First-principles data

We ran r2SCAN on Y4ScAg (P4/mmm) and found that its electrons per atom (filled shells, Y 4d) is 2.1, its band centre from the Fermi level (filled shells, Y 4d) is -1.03 eV, its electrons per atom (filled shells, Sc 3d) is 1.7, its band centre from the Fermi level (filled shells, Sc 3d) is -0.79 eV, its electrons per atom (filled shells, Ag 4d) is 9.7 and its band centre from the Fermi level (filled shells, Ag 4d) is -5.17 eV. When Ca₃Hf₂N₆Zr (C2/m) is calculated with r2SCAN shifted to the HSE06 gap, the refractive index at long wavelengths is 2.73, the electronic permittivity is 7.47, the refractive index at 589 nm is 3.16, the birefringence at long wavelengths is 0.150, the birefringence at 589 nm is 0.177 and the onset of direct absorption at 1 per μm is 2.26 eV. When MnIrAsO6 (P-31c) is calculated with r2SCAN+U, the log moment slope with log volume is 0.75 and the hydrostatic bulk modulus is 115 GPa. When Au₄Sc₂YZn (R-3m) is calculated with r2SCAN, the states at the Fermi level is 0.39 per eV per atom. When BiEu₃Hf₄O₁₄ (R-3m) is calculated with r2SCAN, the volume is 13.5 Å³ per atom. When Fe₆NiRh (Cmmm) is calculated with r2SCAN, the colour CIELAB (L*) is 79, the colour CIELAB (a*) is 1, the colour CIELAB (b*) is 2 and the colour CIELAB (C*) is 2. We ran r2SCAN + SOC on FeLa₂O₇Sb (Imma) and found that its magnetic anisotropy constant is 0.081 MJ/m³ and its magnetic anisotropy energy is 0.075 meV per magnetic atom. When Pt₅Sc (C2/m) is calculated with r2SCAN, the nearest neighbours (Pt–Pt) is 2.78 Å and the nearest neighbours (Sc–Pt) is 2.79 Å. When PdRhSr₂Zn (Imm2) is calculated with r2SCAN, the formation energy is -0.51 eV per atom. We ran r2SCAN+U on O₇P₂U (P1) and found that its sizes of spin moments (with spin-orbit coupling, U) is 1.58 μB and its net spin moment (with spin-orbit coupling) is 0.95 μB per formula unit. We ran r2SCAN+rVV10 on Ag₂GaGeSe₄ (I-4) and found that its interband ε2 (0.5 eV) is 0.00, its interband ε2 (0.75 eV) is 0.00, its interband ε2 (1 eV) is 0.01, its interband ε2 (1.25 eV) is 1.9, its interband ε2 (1.5 eV) is 8.1 and its interband ε2 (2 eV) is 2.7. When C₈H₁₅NO₂ (P-1) is calculated with r2SCAN+rVV10, the volume is 7.3 Å³ per atom.